Calculated properties

HSE06+rVV10 on r2SCAN+rVV10 geometries gives isolated Cs atom on a suspended pristine 1T-HfSe2 monolayer (where it lands, in a periodic sheet of 48 atoms) (remark: the spin state depends on the k-mesh) an E_HOMO vs. vacuum level on the side with the atom of -3.73 eV and an absolute LUMO level on the vacuum scale, atom side of -3.50 eV. HSE06+rVV10 on r2SCAN+rVV10 geometries gives one Rh atom on free-standing monolayer 1T-HfS2 with one S vacancy in the upper face (where it lands from above, in a periodic sheet of 47 atoms) an E_HOMO vs. vacuum level on the side with the atom of -6.81 eV and an absolute LUMO level on the vacuum scale, atom side of -5.79 eV.